Formula; Symmetry; Theory; C13 [GPa]; C33 [GPa]; C44 [GPa]; Drude plasma energy ħω_p averaged over directions [eV]; in-plane Drude plasma frequency [eV]; Drude plasma energy ħω_p along the c axis [eV]
Pt-Ni-Al compound PtNiAl₂; I-4m2, tetragonal; PBEsol; 120.4; 285.9; 66.19; 5.528; 6.110; 4.125